DFT results

formula  symmetry  case  functional  result  measured
VGe  P213, no. 198  -  r²SCAN  ρ 7.230 g/cm³; average nearest-neighbor distance 2.447 Å; a-axis length 4.842 Å; average distance from the V site to its 13 nearest neighbors 2.770 Å  -
TiTaCN  R-3m  -  r²SCAN  ρ 10.16 g/cm³; average nearest-neighbor distance 2.167 Å; a-axis length 3.083 Å; c-axis length 30.36 Å; average distance from the Ta site to its 6 nearest neighbors 2.193 Å  -
In3Ga3As2P4  Pmm2, no. 25  -  r²SCAN  ρ 4.821 g/cm³; average nearest-neighbor distance 2.463 Å; a-axis length 4.054 Å; b-axis length 4.054 Å; c-axis length 17.34 Å; average distance from the P site to its 4 nearest neighbors 2.473 Å  -
BaNiZnAl2  I4mm, no. 107  -  GGA-PBEsol  ρ 5.179 g/cm³; average nearest-neighbor distance 2.653 Å; a-axis length 4.225 Å; c-axis length 11.33 Å; average distance from the Ba site to its 16 nearest neighbors 3.413 Å  -
Ag4Al  Cmmm, no. 65  -  r²SCAN  ρ 8.303 g/cm³; average nearest-neighbor distance 2.626 Å; a-axis length 4.346 Å; b-axis length 9.595 Å; c-axis length 4.398 Å; average distance from the Ag site to its 11 nearest neighbors 2.916 Å  -
Hg3ZnSe3Te  R3m, no. 160  -  r²SCAN  ρ 7.354 g/cm³; average nearest-neighbor distance 2.565 Å; a-axis length 8.669 Å; c-axis length 10.74 Å; average distance between Se and its 4 nearest neighbours 2.641 Å  -
GeO2  Fddd, no. 70  -  r²SCAN  ρ 5.576 g/cm³; average nearest-neighbor distance 1.876 Å; average distance between Ge and its 6 nearest neighbours 1.889 Å  GeO2 (phase not stated): density = 4.228 g/cm³ (298 K)
AuAsO2  P21/m, no. 11  -  GGA-PBEsol  ρ 8.719 g/cm³; average nearest-neighbor distance 1.918 Å; a-axis length 6.118 Å; b-axis length 3.061 Å; c-axis length 6.647 Å; conventional unit-cell parameter β 111.6 deg  -
Sr3SeTe2  Immm, no. 71  -  r²SCAN  ρ 4.668 g/cm³; average nearest-neighbor distance 3.236 Å; a-axis length 4.627 Å; b-axis length 6.584 Å; c-axis length 13.94 Å; average distance from the Sr site to its 6 nearest neighbors 3.285 Å  -
CaIn4Bi2  C2/m, no. 12  -  GGA-PBEsol  ρ 7.970 g/cm³; average nearest-neighbor distance 3.227 Å; a-axis length 11.11 Å; b-axis length 4.461 Å; c-axis length 7.906 Å; conventional unit-cell parameter β 102.7 deg  -
CdGeN2  R-3m, no. 166  -  r²SCAN  ρ 5.392 g/cm³; average nearest-neighbor distance 1.869 Å; a-axis length 3.660 Å; c-axis length 16.97 Å; average distance from the Ge site to its 2 nearest neighbors 1.692 Å  -
Mg2AlGaAs2O2  Pc, no. 7  -  r²SCAN  ρ 4.055 g/cm³; average nearest-neighbor distance 2.066 Å; a-axis length 5.998 Å; b-axis length 7.144 Å; c-axis length 6.252 Å; conventional unit-cell parameter β 90.07 deg  -
LuYInGa  P4mm, no. 99  -  r²SCAN  ρ 7.873 g/cm³; average nearest-neighbor distance 3.085 Å; a-axis length 3.467 Å; c-axis length 7.869 Å; average distance from the Lu site to its 14 nearest neighbors 3.331 Å  -
SnHfSi2O7  C2, no. 5  -  r²SCAN  ρ 5.548 g/cm³; average nearest-neighbor distance 1.723 Å; a-axis length 7.013 Å; b-axis length 8.669 Å; c-axis length 4.661 Å; conventional unit-cell parameter β 100.5 deg  -
ZnGePAs  Cc, no. 9  -  HSE  ρ 4.733 g/cm³; average nearest-neighbor distance 2.372 Å; a-axis length 7.901 Å; b-axis length 7.902 Å; c-axis length 6.736 Å; conventional unit-cell parameter β 125.5 deg  -
ZrNbB4  Pmma, no. 51  2 + 2 superlattice  r²SCAN  ρ 6.457 g/cm³; average nearest-neighbor distance 2.018 Å; a-axis length 3.132 Å; b-axis length 3.452 Å; c-axis length 10.82 Å; average distance between Zr and its 12 nearest neighbours 2.509 Å  -